Calculated properties

Calculations on the recoil ejection of Br from the surface of initially bare Ge(100), with buckled dimers (p(2×2)), then modified (added Br: 4.7 per nm²) (kick along the outward normal to the Br atom, which has 1 Br-Ge bond to the surface and is outermost, 1.28 nm² cell at 0 K, one trajectory after a recoil of 3.774 eV) with r²SCAN molecular dynamics yield a local moment μ_Br (within atomic spheres, t = 17.5 fs) of 0.00 Bohr magnetons, a local moment μ_Br (within atomic spheres, t = 39.27 fs) of 0.00 Bohr magnetons, a local moment μ_Br (within atomic spheres, t = 66.81 fs) of 0.00 Bohr magnetons, a local moment μ_Br (within atomic spheres, t = 101.7 fs) of 0.43 Bohr magnetons and a local moment μ_Br (within atomic spheres, t = 137.7 fs) of 0.50 Bohr magnetons.